Simulation summary

With LDA, we obtain for TaVCu (Cmmm) a mean density of states in a window of roughly ±0.4 eV centred on EF of 0.873 states/eV per atom.
With PET-OMat-S (machine-learned potential), we obtain for the (110) surface of B2 IrYb (d_slab = 6.9 Å) an E_surf of 1.42 J/m².
Calculations on a (100)-oriented film of Ga2Mo2Hf (around 10 Å in thickness, indices relative to the ordered structure's axes, outermost Ga exchanged for Sn) with HSE06 yield a calculated VBM–CBM gap of 0.00 eV.
Calculations on TiNbZn4 (F-43m) with optB88-vdW yield a mean density of states in a window of roughly ±0.4 eV centred on EF of 0.994 states/eV per atom.